DFT results

trigonal PbLaSbO6 in #149, at 20 gigapascals by r2SCAN meta-GGA => relative volume change -12.22 %
rhombohedral Al5PAsSb3 in #160 by HSE12+SOC => computed direct band gap 1.092 eV, hole conductivity effective mass (directional harmonic mean) 0.230 m_e
CdSnSe2 in P4/mmm, on the lattice of CdHgSe2 by HSEsol => density of states within about 0.2 eV of the Fermi energy 0.150 states/eV per atom
LaCu4Zn2 in I4/mmm by PET-OMat-S (machine-learned potential) (remark: without LO-TO splitting) => ω_max(Γ) 233 cm⁻¹
hexagonal AuCaSb in #186, -1.2% uniaxial deformation along [1-100] by GAM (remark: doubtful: this method may have relaxed the cell to another structure than the given one) => density of states within about 0.2 eV of the Fermi energy 0.110 states/eV per atom, E_strained − E_unstrained 0.682 meV per atom, σ_uniaxial (tensile > 0) -0.691 GPa
orthorhombic ordered Ba0.75Sr0.25O2 in #44 by DFT (PBEsol) (remark: doubtful) => c-axis length 7.927 angstrom
orthorhombic AlGa2NiIr2Ti3 in #38 by r2SCAN meta-GGA => volume per atom 14.6 Å3/atom
monoclinic PtTiSTe3 in #6 by rVV10 (remark: without LO-TO splitting) => ω_max(Γ) 316 cm⁻¹
orthorhombic SnMg4S3Se2 in #44 by HSE06 hybrid DFT => computed direct band gap 1.813 eV, hole conductivity effective mass (directional harmonic mean) 0.267 m_e
SrNiCuGa in R3m by PET-OMat-S (machine-learned potential) => ΔE_f -0.31 eV/atom
In6NP4As in P3m1 by r2SCAN+D4 => ΔE_f -0.23 eV/atom
orthorhombic ordered Sn0.25Si0.75 in #59, (010)-plane biaxial strain: -2.25%, cell clamped out of plane by HSE06 hybrid DFT (remark: without LO-TO splitting) => ω_max(Γ) 528 cm⁻¹